{"compound": "the reaction HCOOH* → HCO* + OH* on Ru(0001) precovered with 2.0 CH2CHCHCH2 per nm²", "system": "1.02 nm² cell", "method": "harmonic transition-state theory on optB88-vdW//rev-vdW-DF2", "remark": "the same calculation in rev-vdW-DF2 missed its lab check on clean surfaces' barriers; any barrier to entering the layer is left out", "base-10 logarithm of the reaction probability per incident gas molecule at 300 °C, if not blocked by the layer": 0.0}
{"compound": "reaction MoH2Cp2* → MoHCp2* + H* on Mo(110) precovered with 6.8 O per nm²", "system": "cell cross-section 1.75 nm^2", "method": "harmonic transition-state theory on rev-vdW-DF2", "remark": "this method missed its lab check on clean surfaces' barriers; may be too fast, as any rise to the separated fragments isn't counted", "base-10 logarithm of the reaction probability per incident gas molecule at 300 °C, if not blocked by the layer": 0.0}